Calculated properties

Task: estimate the rev-vdW-DF2 result for the reaction CH3C(O)2CHC(CH)O* → CH3C(O)2CHC(C)O* + H* on Ru(10-11).
Answer: C-H distance in the transition state (breaking bond) 1.51 Å, magnitude of the transition state's imaginary frequency (rigid slab) 824 cm-1, net Bader charge on the adsorbate in the transition state -1.94 e and zero-point correction to the forward barrier -0.14 eV

Task: estimate the rev-vdW-DF2 result for the surface reaction CH2C_ads → CHC_ads + H_ads on Ir(111) with 7.8 × 10¹⁴ cm⁻² of preadsorbed O (cell cross-section 1.03 nm^2).
Answer: C-H distance in the transition state (breaking bond) 1.40 Å, magnitude of the transition state's imaginary frequency (rigid slab) 664 cm-1, net Bader charge on the adsorbate in the transition state -0.25 e and zero-point correction to the forward barrier -0.17 eV

Q: What does rev-vdW-DF2 give for the elementary step cyclo[CH2CH2CH2CH2CH]* → cyclo[CH2CH2CH2CHCH]* + H* on the Mo(111) surface?
A: The C-H distance in the transition state (breaking bond) is 1.58 Å, the magnitude of the transition state's imaginary frequency (rigid slab) is 885 cm-1, the net Bader charge on the adsorbate in the transition state is -0.66 e and the zero-point correction to the forward barrier is -0.13 eV.